Simulation summary

Formula, Symmetry, System, Functional, Remark, Result
"CH3CHCH2 surface species on an WSi2(112) slab (tetragonal, Si-terminated)", -, -, detailed balance with unit sticking on optB88-vdW//rev-vdW-DF2, the same calculation in rev-vdW-DF2 missed its lab check on binding energies, log10 k_des(200 °C) in s⁻¹ 4.5; log10 k_des(300 °C) in s⁻¹ 6.8; log10 k_des(400 °C) in s⁻¹ 8.4
gaseous PtO2⁺, -, cation of: platinum dioxide, ωB97M-V//ωB97X-D3(BJ), spin-contaminated, spin multiplicity of the ground state 2
AlH(N(CH3)3)/Ni(111), -, -, r2SCAN+rVV10//rev-vdW-DF2, "the same calculation in rev-vdW-DF2 missed its lab check; some starts fell apart, so it may be short-lived", "ΔE_form (ref. Al(s), CH4(g), NH3(g), H2(g)) 0.59 eV"
amorphous HfO2 with 6.7 OH/nm², -, "reaction Hf(NMe2)4 → Hf(NMe2)3* + NMe2* (Hf(NMe2)4 = tetrakis(dimethylamido)hafnium), 1.19 nm² supercell, gas pressure 10 Pa", transition-state theory on ωB97M-V//r2SCAN+rVV10, r2SCAN+rVV10 missed its lab check on sticking probabilities; includes a rearrangement of the surface; one patch of a glass that a learned potential made; with estimated vibrations, log10 of the rate constant from the adsorbed state in s⁻¹ at 250 °C 11.3
reaction SnFBr(g) + e⁻ → SnBr(g) + F⁻(g), -, -, ωB97M-V//ωB97X-D3(BJ), not checked against measurements, 0 K thermochemical threshold energy 1.69 eV
SiHF3(ads) → SiF3(ads) + H(ads) on Si-terminated TaSi2(10-12), -, -, RPBE//rev-vdW-DF2, not checked against measurements, Δ_rE for separately adsorbed species -0.37 eV
Ru_i in amorphous Zr2Al2O7, -, "q = +1 e, Fermi level in mid-gap, arithmetic mean over the global-minimum sites of the cells", HSE06 on r2SCAN geometries, not checked against measurements; a learned potential made the glass; the glass settled further in some cells, E_sol (ref. free Ru atom) -2.90 eV
TaC, Fm-3m, Mn replacing Ta, r2SCAN, not checked against measurements, solution energy of Mn relative to bulk Mn and bulk Ta 1.88 eV
diamond cubic Si, Fd-3m, "pair made of a substitutional In dopant and Cu in an interstitial position, energetically preferred configuration in each charge state", DD-r2SCAN, -, lowest principal elastic dipole moment at charge 0 (positive sign: defect expands the lattice) 9.7 eV; middle principal value of the elastic dipole tensor P_ij at q = 0 (positive = expands the crystal) 10.3 eV; largest principal value of the elastic dipole tensor in charge state 0 (positive for lattice expansion) 10.6 eV
amorphous Al2O3 with 7.2 OH/nm², -, "reaction O-H* + MoO2Cl2 → O-MoO2Cl* + HCl at a full inhibitor layer of 1,2-ethanedithiol (bound by ethanedithiol + OH* → C2H5S2* + H2O; 2.7 per nm²), 1.11 nm² supercell, gas pressure 10 Pa", transition-state theory on ωB97M-V//r2SCAN+rVV10, not checked against measurements; one patch of a glass that a learned potential made; the slab has a lower form; with estimated vibrations, log10 of the rate constant from the adsorbed state in s⁻¹ at 400 °C -0.9
clean (0001) surface of ruthenium, -, "band of the twist of CH2 bonded to C and three Ru (mixed with the wag of CH2 bonded to C and three Ru; one mode per cell) at the reacting site before the step Et* + H* → C2H6 (earlier: C2H6 dissociates at a bond to H), cell area 1.0 nm²", r2SCAN+rVV10, -, proportion of the band due to the named motion 48 %
amorphous phase of In-Ga-Zn-O with 2:1:1 cation stoichiometry, -, "In atom (bonded to 6 O; 3.87 Å from the defect) (the higher in coupling of 2 such) at an O vacancy holding two H (charge 0; as two H on metals; the missing O was bonded to 2 In and 2 Zn; nearest metals Zn at 2.0 Å, In at 2.1 Å, In at 2.2 Å, Zn at 2.5 Å and Zn at 3.4 Å)", r2SCAN, "such values missed their lab check, which had only other elements; a learned potential made the glass", QCC C_Q for In-115 237 MHz; EFG tensor asymmetry 0.78